{"formula": "clean Si(111)(2×2), adatom–rest-atom model", "case": "surface Si atom (bonded to 3 Si; 1.1 Å below the adsorbate-free surface's top heavy atom) beside intact adsorbed acetic acid, coverage 0.65 per nm²", "xc": "PBEsol ΔSCF on r2SCAN+rVV10 geometries", "remark": "the real surface's full reconstruction is left out; at best metastable, as a reacted form is lower; a bond of the surface opens", "core-level Si 2p3/2 binding energy (from the vacuum level of the adsorbate-free surface, calibrated to one measured line) [eV]": 103.52, "core-level Si 2p3/2 binding-energy shift (relative to the substrate's own line) [eV]": -0.71}